First-principles data

Ru(0001), with a full layer of H in fcc hollows, surface Ru atom (bonded to 2 H and 9 Ru; level with the adsorbate-free surface's top heavy atom; one of 2 alike) beside reacted NH2 (turned into NH3 (with H from the slab, on Ru)), coverage 0.99 per nm² by r2SCAN on r2SCAN+rVV10 geometries (remark: other products may be lower) -> Bader charge on Ru in the ground state 0.11 e, Bader charge on Ru in the core-hole state, including the charge of the hole -0.20 e